DFT results

compound	system	method	remark	ΔΦBn (doped − undoped) [eV]
Mg_Ga at the ErAs(001)/GaAs(001) interface with As termination	0.78·10¹⁴ at./cm²	DFT-r2SCAN	the Fermi level reaches a band edge; an idealized interface; this method failed its lab check on Si and Ge	0.01
Al_Si at the Sc3Si5(11-20)/Si(001) interface	0.56·10¹⁴ at./cm²	DFT-r2SCAN	a nearly equal site gives another shift; an idealized interface; this method failed its lab check	0.07